First-principles data

NbLi₇O₆ (space group R3, No. 146) (+2% biaxial strain in the (0001) plane, other dimensions held) was studied in r²SCAN (remark: doubtful), where its electron effective mass equals 2.83 mₑ.